Calculations on zinc hexafluorostannate [P-31c] with r2SCAN yield a closest Sn–F contact distance of 1.98 Å and a closest Zn–F contact distance of 2.02 Å.
Calculations on ScVZn4 [F-43m] with r2SCAN yield a volume of 15.3 A^3/atom.
Calculations on NaAs [P21/c] with r2SCAN yield an elastic stiffness constant C44 of 17.1 GPa, an elastic stiffness constant C55 of 15.9 GPa, an elastic stiffness constant C66 of 14.4 GPa, an elastic stiffness constant C15 of 4.5 GPa, an elastic stiffness constant C25 of -3.3 GPa and an elastic stiffness constant C35 of -3.9 GPa.
With r²SCAN+rVV10, we obtain for C5H3BrOS [P21/c] a mh* along b of 2.3 m0, a hole effective mass along [100] of 2.9 m0 and a c-axis hole effective mass of 43 m0.
Calculations on KIO4 [I41/a] with r2SCAN yield a K-site Vzz of -0.25 ×10²¹ V/m², a η of the EFG at K of 0.00, a K NQCC (absolute value) of 0.361 MHz, a position of the highest-frequency peak in the potassium NQR spectrum of 0.180 MHz, an I-site Vzz of 0.64 ×10²¹ V/m² and a η of the EFG at I of 0.00.
With r2SCAN, we obtain for Ta2Ni2Pt [P4/mbm] a real part of the dielectric function at 633 nm of 13 and an optical dielectric constant (imaginary part, 633 nm) of 19.
With r²SCAN+rVV10, we obtain for TaSe2 [P63mc] a real part of the dielectric function at 633 nm of -0.60 and an optical dielectric constant (imaginary part, 633 nm) of 4.2.
Calculations on Rh2SnBi [Pmc21] with r2SCAN yield an elastic stiffness constant C44 of 77.8 GPa, an elastic stiffness constant C55 of 87.4 GPa and an elastic stiffness constant C66 of 51.1 GPa.
Calculations on Sc2HfP [Cmcm] with r2SCAN yield an intensity reflection coefficient at 450 nm of 41 %, an intensity reflection coefficient at 550 nm of 51 %, an intensity reflection coefficient at 633 nm of 50 % and an intensity reflection coefficient at 650 nm of 49 %.
Calculations on Mn2TiGa [P4/mmm] with r2SCAN yield a Mn-site Vzz of -3.12 ×10²¹ V/m², a η of the EFG at Mn of 0.06, a Mn NQCC (absolute value) of 24.9 MHz, a position of the highest-frequency peak in the manganese NQR spectrum of 7.47 MHz, a Ti-site Vzz of -1.82 ×10²¹ V/m² and a η of the EFG at Ti of 0.00.
With r2SCAN, we obtain for La2Zn2Al [Cmmm] a real part of the dielectric function at 633 nm of -3.6 and an optical dielectric constant (imaginary part, 633 nm) of 20.
With r2SCAN, we obtain for LaGaOSe2 [Pca21] a hole effective mass along [100] of 0.91 m0, a c-axis hole effective mass of 0.99 m0 and a mh* along b of 1.2 m0.